Computed values

Calculations on Co substituting for Ru in BaRuO4F [C2/m] (1 in 4) with PBEsol+DMFT yield a maximum long-time d-shell magnetic moment in the paramagnetic phase of 0.892 μ_B and a largest unscreened (instantaneous) d-shell local moment of 1.763 μ_B.

Calculations on a ZrNb₂CrC₄(11-20) slab [#160] (4.7 Å film) with PBEsol+DMFT yield a maximum long-time d-shell magnetic moment in the paramagnetic phase of 0.475 μ_B, a largest unscreened (instantaneous) d-shell local moment of 1.932 μ_B and a mass enhancement factor of 1.186.

With PBEsol+DMFT, we obtain for a Co-on-Pd substitution (site 1 of 4) in MnPd₉Ag₂ [#123] (1 in 18) a maximum long-time d-shell magnetic moment in the paramagnetic phase of 3.984 μ_B and a largest unscreened (instantaneous) d-shell local moment of 4.067 μ_B.

Calculations on a La-on-Sc substitution in ScIrCoGa [#216] (1 in 8) with PBEsol+DMFT yield a maximum long-time d-shell magnetic moment in the paramagnetic phase of 0.193 μ_B and a largest unscreened (instantaneous) d-shell local moment of 1.443 μ_B.

Calculations on the (110) surface of MgMnRhPt [F-43m] (6.5 Å film) with PBEsol+DMFT yield a maximum long-time d-shell magnetic moment in the paramagnetic phase of 4.000 μ_B and a largest unscreened (instantaneous) d-shell local moment of 4.090 μ_B.

Calculations on a neutral Cr vacancy defect in Cr₄SnSe₈ [#216] (26-atom cell) with PBEsol+DMFT yield a maximum long-time d-shell magnetic moment in the paramagnetic phase of 3.135 μ_B and a largest unscreened (instantaneous) d-shell local moment of 3.374 μ_B.

With PBEsol+DMFT, we obtain for Pt₂Pd [#139] a maximum long-time d-shell magnetic moment in the paramagnetic phase of 0.084 μ_B and a largest unscreened (instantaneous) d-shell local moment of 0.766 μ_B.

With PBEsol+DMFT, we obtain for a FeCo₅(010) slab [#65] (21.0 Å film) a maximum long-time d-shell magnetic moment in the paramagnetic phase of 2.114 μ_B and a largest unscreened (instantaneous) d-shell local moment of 2.533 μ_B.

With PBEsol+DMFT, we obtain for TaMo₂CN₂ [#187] a maximum long-time d-shell magnetic moment in the paramagnetic phase of 0.065 μ_B and a largest unscreened (instantaneous) d-shell local moment of 1.692 μ_B.

Calculations on NaAg₃TiTe₄ [#215] with PBEsol+DMFT yield a maximum long-time d-shell magnetic moment in the paramagnetic phase of 0.019 μ_B and a largest unscreened (instantaneous) d-shell local moment of 1.549 μ_B.

With PBEsol+DMFT, we obtain for a neutral Sr vacancy defect in Sr₂MgRhO₆ [#87] (30-atom cell) (remark: not the ground state) a maximum long-time d-shell magnetic moment in the paramagnetic phase of 1.172 μ_B and a largest unscreened (instantaneous) d-shell local moment of 1.875 μ_B.

Calculations on HfIrCoIn [#216] with PBEsol+DMFT yield a maximum long-time d-shell magnetic moment in the paramagnetic phase of 0.781 μ_B, a largest unscreened (instantaneous) d-shell local moment of 1.540 μ_B and a mass enhancement factor of 2.459.

Calculations on a Li-on-Co substitution in Na₂CoSe₂ [#72] (1 in 6) with PBEsol+DMFT (remark: not the ground state) yield a maximum long-time d-shell magnetic moment in the paramagnetic phase of 1.980 μ_B and a largest unscreened (instantaneous) d-shell local moment of 2.162 μ_B.

With PBEsol+DMFT, we obtain for ZrTiAs₂ [#160] a maximum long-time d-shell magnetic moment in the paramagnetic phase of 0.093 μ_B, a largest unscreened (instantaneous) d-shell local moment of 1.634 μ_B and a mass enhancement factor of 1.127.

Calculations on a neutral O vacancy (site 3 of 4) in MgCrP2O7 [C2] (33-atom cell) with PBEsol+DMFT yield a maximum long-time d-shell magnetic moment in the paramagnetic phase of 3.930 μ_B and a largest unscreened (instantaneous) d-shell local moment of 3.969 μ_B.

With PBEsol+DMFT, we obtain for a Se-on-Cu substitution in orthorhombic SrCuO₂ (1 in 8) a maximum long-time d-shell magnetic moment in the paramagnetic phase of 0.809 μ_B and a largest unscreened (instantaneous) d-shell local moment of 0.929 μ_B.

Calculations on a Sc-on-Sr substitution (site 2 of 3) in Sr₃Mn₂FeO₉ [#156] (1 in 9) with PBEsol+DMFT yield a maximum long-time d-shell magnetic moment in the paramagnetic phase of 3.912 μ_B and a largest unscreened (instantaneous) d-shell local moment of 4.041 μ_B.

Calculations on a (100) film of KMnF3 (about 9 Å thick, with H for the outermost F) with PBEsol+DMFT yield a maximum long-time d-shell magnetic moment in the paramagnetic phase of 4.915 μ_B and a largest unscreened (instantaneous) d-shell local moment of 4.923 μ_B.

Calculations on Nb3Hg2 [I4/mmm] with PBEsol+DMFT yield a maximum long-time d-shell magnetic moment in the paramagnetic phase of 0.104 μ_B, a largest unscreened (instantaneous) d-shell local moment of 1.775 μ_B and a mass enhancement factor of 1.111.

Calculations on IrFe₆Ru₂ [#71] with PBEsol+DMFT yield a maximum long-time d-shell magnetic moment in the paramagnetic phase of 0.947 μ_B, a largest unscreened (instantaneous) d-shell local moment of 2.061 μ_B and a mass enhancement factor of 2.160.

With PBEsol+DMFT, we obtain for a Mn-on-Pt substitution (site 2 of 2) in CoPt₃Ni₄ [#123] (16.7% Mn) a maximum long-time d-shell magnetic moment in the paramagnetic phase of 3.834 μ_B and a largest unscreened (instantaneous) d-shell local moment of 3.953 μ_B.

Calculations on PdAu₂ [#166] with PBEsol+DMFT yield a maximum long-time d-shell magnetic moment in the paramagnetic phase of 0.025 μ_B, a largest unscreened (instantaneous) d-shell local moment of 0.640 μ_B and a mass enhancement factor of 1.038.

With PBEsol+DMFT, we obtain for CuPt₄Pd₃ [#69] a maximum long-time d-shell magnetic moment in the paramagnetic phase of 0.083 μ_B, a largest unscreened (instantaneous) d-shell local moment of 0.799 μ_B and a mass enhancement factor of 1.048.

With PBEsol+DMFT, we obtain for a V₃Se₄(110) slab [#12] (9.6 Å film) (remark: not the ground state) a maximum long-time d-shell magnetic moment in the paramagnetic phase of 2.236 μ_B and a largest unscreened (instantaneous) d-shell local moment of 2.641 μ_B.

With PBEsol+DMFT, we obtain for a neutral Mn vacancy defect (site 1 of 2) in MgMn₂P₂O₈F₂ [#2] (30-atom cell) a maximum long-time d-shell magnetic moment in the paramagnetic phase of 2.977 μ_B and a largest unscreened (instantaneous) d-shell local moment of 3.141 μ_B.

Calculations on FeIr₆Ga₅ [#12] with PBEsol+DMFT yield a maximum long-time d-shell magnetic moment in the paramagnetic phase of 2.825 μ_B and a largest unscreened (instantaneous) d-shell local moment of 2.959 μ_B.

Calculations on the (010) surface of VO2 [P-1] (5.0 Å film) with PBEsol+DMFT yield a maximum long-time d-shell magnetic moment in the paramagnetic phase of 1.886 μ_B and a largest unscreened (instantaneous) d-shell local moment of 2.139 μ_B.

With PBEsol+DMFT, we obtain for NbCo₅PtAl [#38] a maximum long-time d-shell magnetic moment in the paramagnetic phase of 0.734 μ_B, a largest unscreened (instantaneous) d-shell local moment of 1.735 μ_B and a mass enhancement factor of 1.839.

Calculations on a Ga-on-Zn substitution in Ti₂PdZn [#216] (1 in 8) with PBEsol+DMFT yield a maximum long-time d-shell magnetic moment in the paramagnetic phase of 1.300 μ_B and a largest unscreened (instantaneous) d-shell local moment of 2.019 μ_B.

Calculations on Ru₂IrCo [#187] with PBEsol+DMFT yield a maximum long-time d-shell magnetic moment in the paramagnetic phase of 0.492 μ_B and a largest unscreened (instantaneous) d-shell local moment of 1.584 μ_B.

Calculations on a N-on-O substitution (site 2 of 4) in Ba₂MnO₃ [#15] (1 in 12) with PBEsol+DMFT (remark: not the ground state) yield a maximum long-time d-shell magnetic moment in the paramagnetic phase of 4.758 μ_B and a largest unscreened (instantaneous) d-shell local moment of 4.784 μ_B.

Calculations on CuP2O4H4 [P21/c] with PBEsol+DMFT yield a maximum long-time d-shell magnetic moment in the paramagnetic phase of 0.927 μ_B and a largest unscreened (instantaneous) d-shell local moment of 0.970 μ_B.